{"compound": "PdPtAs4", "space_group": "P21/c", "system": "(001) surface, 12.0 Å film", "method": "optB88-vdW", "remark": "doubtful: it includes the strain energy of another functional's geometry", "γ_surf [J m⁻²]": 1.15}
{"compound": "SrCa5S6", "space_group": "C2/m, No. 12", "method": "r2SCAN+D3(BJ)-ATM", "formation energy from the elements [eV atom⁻¹]": -2.55}
{"compound": "Pd2Ge", "space_group": "P31m, No. 157", "system": "substitutional Bi impurity at the Ge site (Bi_Ge) (site 1 of 2), 1-in-9 replacement", "method": "r2SCAN+SOC", "density of states within about 0.4 eV of the Fermi energy [states/eV per atom]": 0.209}
{"compound": "La3CoGa3Sn2", "space_group": "P-62m, No. 189", "method": "DFT-PBEsol", "compression modulus [GPa]": 68}
{"compound": "Sn2Ge3C", "space_group": "Imm2", "method": "DFT-r2SCAN", "mean atomic volume [A^3/atom]": 22.2}
{"compound": "Mg3La3Cu3As2P4", "space_group": "Cm", "method": "PET-MAD-S 1.6 (machine-learned potential)", "modulus of rigidity (Hill average) [GPa]": 41.78, "Young's modulus E in the Hill approximation [GPa]": 104.6, "Γ-point frequency of the computational cell's topmost phonon branch [cm^-1]": 353.0, "mixing energy relative to MgLaCuP2 and MgLaCuAs2 in the P3m1 structure [meV atom⁻¹]": 0.627, "Poisson's ratio (Voigt–Reuss–Hill average)": 0.251, "longitudinal sound speed in the polycrystalline material [km s⁻¹]": 5.026}
{"compound": "Mg3RhPt2In3", "space_group": "P-62m, No. 189", "method": "PET-OMat-S (machine-learned potential)", "modulus of rigidity (Hill average) [GPa]": 31.08, "Young's modulus E in the Hill approximation [GPa]": 83.32, "elastic stiffness coefficient c11 [GPa]": 150.6, "elastic stiffness coefficient c12 [GPa]": 90.10, "elastic stiffness coefficient c13 [GPa]": 73.95, "elastic stiffness coefficient c33 [GPa]": 79.36}
{"compound": "IrSn", "space_group": "P-3m1, No. 164", "system": "substitutional Ni impurity at the Sn site (Ni_Sn), 1-in-18 replacement", "method": "SOGGA", "remark": "doubtful: it includes the strain energy of another functional's geometry", "substitution energy E_sub [eV]": 2.87}